Computed values

Task: estimate the the study of doping limits (r²SCAN+rVV10, against HSE06's band edges) result for Ba₄O₃I₂ (#21).
Answer: p-type doping limit above the VBM 0.56 eV and n-type doping limit below the conduction band minimum -0.34 eV

Task: estimate the the study of doping limits (r²SCAN, against HSE06's band edges) result for K2CdZnP2 (P-6m2).
Answer: p-type doping limit above the VBM -0.84 eV and n-type doping limit below the conduction band minimum -0.27 eV